Compound; Space group; Case; Functional; Remark; Result
MgHg3RhNi; C2/m; -; PBEsol; -; DOS within ~0.2 eV of EF 0.435 states/eV per atom
Y2ZnIn; Fm-3m; +1% biaxial strain in the (110) plane; HSE06; -; "DOS within ~0.2 eV of EF 0.527 states/eV per atom; ⟨vF⟩ 4.629 10⁵ m/s; strain energy Es 1.940 meV atom⁻¹; average in-plane stress (σxx + σyy)/2 (tensile > 0) 1.275 GPa"
Ti2SiN; R3m; -; HISS; -; "DOS within ~0.2 eV of EF 0.224 states/eV per atom; ⟨vF⟩ 7.471 10⁵ m/s"
NiAs-type TiAs; P63/mmc; at 2 GPa; PBEsol; -; "DOS within ~0.2 eV of EF 0.783 states/eV per atom; ⟨vF⟩ 3.081 10⁵ m/s; polarization-averaged intraband plasma energy 3.488 eV; intraband plasma frequency ωp (E ∥ ab) 3.056 eV; bare c-axis plasma frequency ωp,c 4.222 eV; ρ0λ averaged over transport directions 12.95 10⁻¹⁶ Ω m²"
fluorite-type FeSi2; -; -; GW (G0W0 from PBEsol); -; "DOS within ~0.2 eV of EF 0.904 states/eV per atom; ⟨vF⟩ 4.092 10⁵ m/s"
A15 Nb3Te; -; -; LDA; -; DOS within ~0.2 eV of EF 0.548 states/eV per atom
tetragonal LaPtSi; I41md; ε_biax = -0.5% in the (001) plane; r2SCAN; -; "DOS within ~0.2 eV of EF 0.589 states/eV per atom; strain energy Es 0.564 meV atom⁻¹; average in-plane stress (σxx + σyy)/2 (tensile > 0) -0.785 GPa"
tetragonal CaLaIr; I4mm; -; rMS-RPBEl; doubtful; "DOS within ~0.2 eV of EF 0.656 states/eV per atom; ⟨vF⟩ 2.384 10⁵ m/s"
orthorhombic MoCu; Amm2; at the lattice parameters of MoAg; vdW-DF-C09; -; DOS within ~0.2 eV of EF 0.755 states/eV per atom
rhombohedral MnMo4; R-3m; -; AM05; not the ground state; "DOS within ~0.2 eV of EF 1.110 states/eV per atom; spin polarization ratio near the Fermi energy 32.87 %; largest single-site spin moment (m_max) 0.846 μB"
WGe2; I4/mmm; +0.75% uniaxial strain along [100]; BEEF-vdW; -; "DOS within ~0.2 eV of EF 0.303 states/eV per atom; ⟨vF⟩ 4.415 10⁵ m/s; strain energy Es 0.624 meV atom⁻¹; tension-positive uniaxial stress 1.927 GPa"
orthorhombic WNbMo6; Amm2; -; PBEsol; -; "DOS within ~0.2 eV of EF 0.563 states/eV per atom; shear modulus (VRH average) 116.0 GPa; Young's modulus (Voigt–Reuss–Hill average) 304.9 GPa; Poisson's ratio (Hill) 0.314; vL (polycrystal) 6.144 km/s; isotropic aggregate VS 3.198 km/s"
orthorhombic V5Pt; Cmmm; -; r2SCAN; -; DOS within ~0.2 eV of EF 0.651 states/eV per atom
T′-La2CuO4; I4/mmm; under biaxial strain of +3% in the (110) plane, other dimensions fixed; OFR2; -; DOS within ~0.2 eV of EF 0.118 states/eV per atom
Mg3Lu; Fm-3m; -; PBEsol; -; "DOS within ~0.2 eV of EF 0.453 states/eV per atom; ⟨vF⟩ 7.364 10⁵ m/s"
trigonal Mg2B; P-3m1; -; LDA; -; DOS within ~0.2 eV of EF 0.263 states/eV per atom
tetragonal TiMoN2; I41/amd; at the lattice parameters of TiNbN2; r2SCAN; -; DOS within ~0.2 eV of EF 0.623 states/eV per atom
orthorhombic Ti2Ru2C3N; Cmmm; -; BEEF-vdW; -; DOS within ~0.2 eV of EF 0.681 states/eV per atom
cubic LiMgPtP; F-43m; -; TM; -; DOS within ~0.2 eV of EF 0.122 states/eV per atom
HfTiIr2Cu2Ga2; P-4m2; -; HSE06; -; DOS within ~0.2 eV of EF 0.530 states/eV per atom
orthorhombic Pd4Ni; Immm; -; r2SCAN; -; "DOS within ~0.2 eV of EF 1.087 states/eV per atom; spin polarization ratio near the Fermi energy -66.15 %; largest single-site spin moment (m_max) 1.155 μB"
tetragonal ScRuCo2C; P4/mmm; ε_biax = -1% in the (001) plane; TASK; -; "DOS within ~0.2 eV of EF 0.370 states/eV per atom; spin polarization ratio near the Fermi energy -26.33 %; largest single-site spin moment (m_max) 0.757 μB"
cubic Mn2CoGa; F-43m; ε_biax = +3.6% in the (001) plane; mBEEF; -; "DOS within ~0.2 eV of EF 0.377 states/eV per atom; ⟨vF⟩ 4.617 10⁵ m/s; spin polarization ratio near the Fermi energy 21.07 %; largest single-site spin moment (m_max) 3.639 μB; strain energy Es 7.241 meV atom⁻¹; average in-plane stress (σxx + σyy)/2 (tensile > 0) 2.713 GPa"
tetragonal LaNiSb2; P4/nmm; ε_biax = +0.5% in the (110) plane; HSE06; -; "DOS within ~0.2 eV of EF 0.410 states/eV per atom; strain energy Es 0.552 meV atom⁻¹; average in-plane stress (σxx + σyy)/2 (tensile > 0) 0.679 GPa"
hcp Cd; -; -1.5% uniaxial deformation along [11-20]; PBEsol; -; "DOS within ~0.2 eV of EF 0.284 states/eV per atom; polarization-averaged intraband plasma energy 8.075 eV; ρ0λ averaged over transport directions 11.43 10⁻¹⁶ Ω m²; tension-positive uniaxial stress -0.826 GPa"
cubic Ir3Ru; Pm-3m; -; PBEsol+SOC; -; DOS within ~0.2 eV of EF 0.951 states/eV per atom
BaMg2Zn; R3m; -; HSE06; -; "DOS within ~0.2 eV of EF 0.604 states/eV per atom; ⟨vF⟩ 4.810 10⁵ m/s"
tetragonal Ag4IrCu; I422; at the lattice parameters of Mg4IrCu; r2SCAN; -; "DOS within ~0.2 eV of EF 0.424 states/eV per atom; polarization-averaged intraband plasma energy 3.542 eV; intraband plasma frequency ωp (E ∥ ab) 3.437 eV; bare c-axis plasma frequency ωp,c 3.745 eV; ρ0λ averaged over transport directions 21.17 10⁻¹⁶ Ω m²; in-plane ρ0 × λ (⊥ c) 22.62 10⁻¹⁶ Ω m²"
tetragonal YPd5Si; P4/mmm; -; HISS; -; DOS within ~0.2 eV of EF 0.114 states/eV per atom
rhombohedral CuSnBiTe; R3m; -; LAK; -; DOS within ~0.2 eV of EF 0.093 states/eV per atom
YNb2Ni2; I4/mmm; -; LDA; -; DOS within ~0.2 eV of EF 1.435 states/eV per atom
tetragonal Sc3ZrCu2; P4/mmm; ε_biax = +2.4% in the (001) plane; LDA (VWN); -; DOS within ~0.2 eV of EF 0.962 states/eV per atom